{"compound": "a 5-atom W cluster on bare IrO2(110)", "system": "lowest form found, unreacted with the surface", "method": "r2SCAN+rVV10", "remark": "this method missed its lab check; may include a change of the surface itself; a larger cell may hold a lower, longer shape; rests on an intact structure that is metastable against reacting with the surface; the thin slab distorts", "energy to detach one atom as an isolated adatom [eV]": 0.69}
{"compound": "5-atom Zn cluster on β-Si3N4(10-10) with 4.5 NH2 and 4.5 NH per nm²", "system": "lowest total energy among the structures sampled, no cluster-surface reaction", "method": "rev-vdW-DF2", "remark": "the same calculation in r2SCAN+rVV10 missed its lab check; may include a change of the surface itself", "energy to detach one atom as an isolated adatom [eV]": 0.18}